Calculated properties

With rSCAN, we obtain for half-Heusler TiPdGe a CBM effective mass of 1.17 m0. Calculations on AlB₂N₃ (I4̄m2) with DFT-PBEsol yield a CBM effective mass of 0.43 m0. With PW91, we obtain for ZnSe (zinc(II) selenide) (under biaxial strain of +2.25% in the (001) plane) a CBM effective mass of 0.08 m0. In experiments on unstrained ZnSe (F-43m), the electron mass is 0.14 m_e (298 K). With DFT-PBEsol, we obtain for In2AlP3 (I-4m2) a CBM effective mass of 0.11 m0. With DFT-PBEsol, we obtain for CaMg₂As₂ (P3̄m1) (with the lattice vectors of CaMg₂Sb₂) a CBM effective mass of 0.07 m0. With DFT (LDA), we obtain for NaSbF6 (Fm-3m) (-1.5% uniaxial strain along [111]) a CBM effective mass of 0.83 m0. Calculations on ordered Sc₀.₅In₀.₅N (R3̄m) with DFT-PBE yield a CBM effective mass of 0.42 m0. With DFT-r2SCAN, we obtain for fluorite cadmium(II) fluoride (Fm3̄m) (pressure: 9 GPa) a CBM effective mass of 0.40 m0. Experimentally, CdF2 (Fm-3m) at ambient pressure has an electron mass of 0.4 m_e. With DFT-r2SCAN, we obtain for YGaN₂ (P4̄m2) (under biaxial strain of -1% in the (001) plane) a CBM effective mass of 0.24 m0. With DFT (LDA), we obtain for wurtzite magnesia (P6₃mc) (with the lattice vectors of ZnO) a CBM effective mass of 0.35 m0. Calculations on CuAu-ordered GaAlAs2 (P-4m2) (+0.8% uniaxial strain along [001]) with DFT-r2SCAN yield a CBM effective mass of 0.16 m0. Calculations on NaScSe₂ (R3̄m) with DFT-PBE yield a CBM effective mass of 0.69 m0.